r²SCAN predicts that rhombohedral Mo₃Si₂W₃ [R32] ((0001) biaxial strain, ε = -1%) has a strain perpendicular to the (0001) plane of 0.894 %.
HSE06 predicts that rhombohedral AsBGaP [R3m] ((0001) biaxial strain, ε = +2.4%) has a strain perpendicular to the (0001) plane of -0.758 %.
r²SCAN gives rhombohedral KO₃Ru [R-3] ((0001) biaxial strain, ε = +4.5%) a strain perpendicular to the (0001) plane of -2.569 %.
HSE06+D3 gives hexagonal Cl₂FLa [P6₃/mmc] ((0001) biaxial strain, ε = -1.6%) a strain perpendicular to the (0001) plane of 1.091 %.
HSE06+D3 predicts that hexagonal HgP₂ [P6₃/mmc] ((0001) biaxial strain, ε = +3%) has a strain perpendicular to the (0001) plane of -0.836 %.
r²SCAN predicts that rhombohedral Cr₃Ge₂V₃ [R32] ((0001) biaxial strain, ε = -0.8%) has a strain perpendicular to the (0001) plane of 0.632 %.
r²SCAN predicts that hexagonal SiSn [P6₃mc] ((0001) biaxial strain, ε = +2%) has a strain perpendicular to the (0001) plane of -0.622 %.
r²SCAN predicts that trigonal BaPd₂Sb₂Zr [P-3m1] ((0001) biaxial strain, ε = +1.5%) has a strain perpendicular to the (0001) plane of -1.310 %.
PBEsol gives trigonal BGaN₂ [P3m1] ((0001) biaxial strain, ε = -1%) a strain perpendicular to the (0001) plane of 0.316 %.
r²SCAN predicts that trigonal Cd₂Hg₄S₃Se₃ [P3m1] ((0001) biaxial strain, ε = +1.2%) has a strain perpendicular to the (0001) plane of -1.082 %.
r2SCAN+D3(BJ) gives hexagonal NbS₄Se₄W₃ [P-6m2] ((0001) biaxial strain, ε = -3%) a strain perpendicular to the (0001) plane of 1.397 %.
r²SCAN predicts that In5GaAlP7 [R3m] (-2.4% biaxial strain in the (0001) plane) has a strain perpendicular to the (0001) plane of 1.316 %.
HSE06 predicts that rhombohedral Rh₄S₃Sb₄Se [R3] ((0001) biaxial strain, ε = +3%) has a strain perpendicular to the (0001) plane of -2.206 %.
PBEsol predicts that hexagonal AlCo₅ [P-62m] ((0001) biaxial strain, ε = -1%) has a strain perpendicular to the (0001) plane of 0.608 %.
r²SCAN predicts that rhombohedral Ru₄Sc₃V [R-3m] ((0001) biaxial strain, ε = -0.75%) has a strain perpendicular to the (0001) plane of 0.779 %.
r²SCAN gives V2MoO6 [P-31m] (+3.6% biaxial strain in the (0001) plane) a strain perpendicular to the (0001) plane of -3.926 %.
PBEsol gives TiWAl10 [P312] (+0.5% biaxial strain in the (0001) plane) a strain perpendicular to the (0001) plane of -0.262 %.
r²SCAN predicts that trigonal BiLa₃Se₂ [P-3m1] ((0001) biaxial strain, ε = +0.5%) has a strain perpendicular to the (0001) plane of -0.559 %.
r²SCAN predicts that rhombohedral CdO₄Zn₃ [R-3m] ((0001) biaxial strain, ε = +2%) has a strain perpendicular to the (0001) plane of -1.672 %.
r²SCAN predicts that Co4CuAl5 [R-3m] (+1% biaxial strain in the (0001) plane) has a strain perpendicular to the (0001) plane of -0.453 %.
r2SCAN+rVV10 gives trigonal NbSe₂Te₂W [P3m1] ((0001) biaxial strain, ε = +0.5%) a strain perpendicular to the (0001) plane of -0.230 %.
PBEsol predicts that trigonal IrMoO₆Ru [P3m1] ((0001) biaxial strain, ε = -3.6%) has a strain perpendicular to the (0001) plane of 9.842 %.
r2SCAN+D3(BJ) predicts that trigonal S₃Se₂TeZr₃ [P3m1] ((0001) biaxial strain, ε = +0.8%) has a strain perpendicular to the (0001) plane of -0.429 %.
r²SCAN gives Sc3IrO6 [R-3] (+0.5% biaxial strain in the (0001) plane) a strain perpendicular to the (0001) plane of -0.643 %.
r²SCAN gives hexagonal Hf₃PtSb₂Zr₃ [P-62m] ((0001) biaxial strain, ε = +1%) a strain perpendicular to the (0001) plane of -0.889 %.
r²SCAN gives rhombohedral MgS₆SeZn₆ [R3m] ((0001) biaxial strain, ε = -1%) a strain perpendicular to the (0001) plane of 0.654 %.
r2SCAN+D3(BJ) gives trigonal S₆SnW₂ [P3m1] ((0001) biaxial strain, ε = -1%) a strain perpendicular to the (0001) plane of 0.419 %.
r²SCAN gives trigonal Co₆NiTa₂V₂ [P3m1] ((0001) biaxial strain, ε = -1.5%) a strain perpendicular to the (0001) plane of 1.151 %.
HSE06 predicts that Al5PSb4 [R3m] (+0.5% biaxial strain in the (0001) plane) has a strain perpendicular to the (0001) plane of -0.256 %.
r²SCAN gives rhombohedral CdO₃Sn [R-3c] ((0001) biaxial strain, ε = +2%) a strain perpendicular to the (0001) plane of -1.880 %.
HSE06 gives Mg3Cd3S4Se2 [P3m1] (+1.5% biaxial strain in the (0001) plane) a strain perpendicular to the (0001) plane of -1.383 %.
HSE06 gives KNaBeGeCl6 [R3] (+2% biaxial strain in the (0001) plane) a strain perpendicular to the (0001) plane of -2.805 %.